Calculated properties

At the r2SCAN level, rhombohedral Cr3InMn2Se8 in R-3m, #166 shows an average on-site force constant of Mn of 97 N/m, an average on-site force constant of In of 120 N/m, an average on-site force constant of Cr of 157 N/m and an average on-site force constant of Se of 120 N/m.
At the r2SCAN+rVV10 level, monoclinic AlCs6Sb3 in P21/m, #11 shows an average on-site force constant of Cs of 25 N/m, an average on-site force constant of Al of 105 N/m and an average on-site force constant of Sb of 61 N/m.
According to r2SCAN, cubic SnCo2Sc in Fm-3m, #225 has an average on-site force constant of Sc of 163 N/m, an average on-site force constant of Co of 117 N/m and an average on-site force constant of Sn of 171 N/m.
At the r2SCAN+rVV10 level, tetragonal ZrBa4As4 in P42/nmc, #137 shows an average on-site force constant of Ba of 55 N/m, an average on-site force constant of Zr of 220 N/m and an average on-site force constant of As of 86 N/m.
At the r2SCAN level, SrCuTeO6 in P312 shows an average on-site force constant of Sr of 93 N/m, an average on-site force constant of Cu of 413 N/m, an average on-site force constant of Te of 655 N/m and an average on-site force constant of O of 215 N/m.
At the r2SCAN level, tetragonal Cu3YBa2O6 shows an average on-site force constant of Ba of 93 N/m, an average on-site force constant of Y of 172 N/m, an average on-site force constant of Cu of 221 N/m and an average on-site force constant of O of 147 N/m.
According to r2SCAN+rVV10, hexagonal LaAg3(CN)6·3H2O in P63/mcm, #193 has an average on-site force constant of Ag of 131 N/m, an average on-site force constant of La of 215 N/m, an average on-site force constant of C of 687 N/m, an average on-site force constant of O of 581 N/m, an average on-site force constant of N of 641 N/m and an average on-site force constant of H of 272 N/m.
At the r2SCAN level, monoclinic Ag2O5S in C2/m, #12 shows an average on-site force constant of Ag of 187 N/m, an average on-site force constant of S of 1080 N/m and an average on-site force constant of O of 296 N/m.